Simulation summary

A Si atom (bonded to 2 Cl, and to O of the surface) of intact adsorbed SiCl2 on amorphous HfO2 with 6.7 OH per nm² (coverage 0.84 per nm²) was studied in r²SCAN ΔSCF on r²SCAN+rVV10 geometries (remark: its lab check passed, but had no case like this; one small patch, and a learned potential made the glass; a bond of the surface opens), where its Si 2p3/2 core ionization energy (relative to the vacuum level of the surface with no adsorbate, calibrated using one experimental peak) equals 105.30 eV.

Within RPBE + harmonic transition-state theory on rescaled r²SCAN geometries and vibrations, migration of the Br interstitial in tetragonal Ru₂Al₃ intermetallic (I4/mmm) (in the fastest direction, within the (001) plane) (remark: not checked against measurements; the small cell strains the interstitial, raising its energy; the small cell strains the saddle, raising its energy; most of the impurity would be trapped at vacancies, so a measured diffusivity would be lower; reaching this path from the most stable site may cost more) is found to have a base-10 logarithm of the diffusivity D (m²/s) at 100 °C of -32.0, a base-10 logarithm of the diffusivity D (m²/s) at 400 °C of -20.4, a base-10 logarithm of the diffusivity D (m²/s) at 800 °C of -15.1, an apparent activation energy of the diffusion coefficient at 400 °C of 1.92 eV and a log₁₀[D₀/(m² s⁻¹)] at 400 °C of -6.1.

the gas-phase TiH₂F₂···BH₃ adduct formed prior to ligand exchange to TiH₃F and BH₂F (singlet) was studied in PW6B95-D3(BJ)//ωB97X-D3(BJ) (remark: not checked against measurements), where its enthalpy change from the free reactants at 298 K equals -215.1 kJ/mol.

The recoil ejection of H from the surface of slab of Si(100)-(2×1) with each dimer atom capped by one H and HF subsequently added at an areal density of 3.4 nm⁻² (kick along the outward normal to the H atom, which has 1 H-Si bond to the surface and lies 1.92 Å below the highest atom, 1.18 nm² cell at 0 K, one trajectory after a recoil of 3.707 eV) was studied in r²SCAN molecular dynamics, where its max. H restoring force equals 2.95 eV/Å, its outward normal displacement of H at peak force equals 0.53 Å, its polar emission angle as the H comes clear of the surface equals 31 degrees, its lateral kinetic energy of the H atom as it clears the surface equals 0.04 eV, its instantaneous kinetic energy of the substrate atoms as the H breaks clear equals 0.02 eV and its greatest atomic displacement in the substrate at the instant the recoiling H escapes equals 0.11 Å.